First-principles data

When the (010) surface of NbW<sub>9</sub> (space group Cmmm) is calculated with r²SCAN, the workfunction is 4.8 eV.
We ran r2SCAN+rVV10 on a ZnSe (110)/GaAs (110) stack and found that its ideal work of separation (W<sub>sep</sub>) is 1.34 J m⁻², its minimum interfacial distance is 2.41 Å and its interface dipole potential step ΔV is -0.0188 eV.
We ran r2SCAN+rVV10 with HSE06 band edges on Fm-3m SrS(100) on F-43m InAs(110), fit 2 and found that its E<sub>v</sub>(film) - E<sub>v</sub>(substrate) is -1.10 eV and its E<sub>c</sub>(film) - E<sub>c</sub>(substrate) is 2.03 eV.
We ran r²SCAN on CuMg<sub>2</sub>AlS<sub>4</sub> (space group Pmn2<sub>1</sub>) and found that its shear modulus is 26 GPa and its Young's modulus of elasticity is 69 GPa.